DFT results

Q: What does r²SCAN give for the (101) surface plane of ScRh2Si2 in I4/mmm (Rh-terminated, with Si beneath and, on the other side, Sc-terminated, with Rh beneath)?
A: The averaged surface energy E_surf is 2.11 J m-2 and the mean direction-averaged surface stress (tensile positive) is 0.8 N/m.

Task: estimate the r²SCAN result for the (110) surface plane of CaBiCr2O8 in I-4m2 (terminated by 2 O, with CaCr beneath and, on the other side, terminated by 2 O, with BiCr beneath).
Answer: averaged surface energy E_surf 0.41 J m-2 and mean direction-averaged surface stress (tensile positive) 0.5 N/m

Q: What does r2SCAN+rVV10 give for the (101) surface of Ba3As4 in Fdd2 (ending in 2 As over 3 Ba)?
A: The averaged surface energy E_surf is 0.69 J m-2 and the mean direction-averaged surface stress (tensile positive) is 0.5 N/m.

Q: What does r²SCAN give for the (20-1) surface plane of La3Co2Al3 in C2/m (La-terminated, with Al beneath and, on the other side, La-terminated, with La and Al beneath)?
A: The averaged surface energy E_surf is 1.02 J m-2 and the mean direction-averaged surface stress (tensile positive) is 1.0 N/m.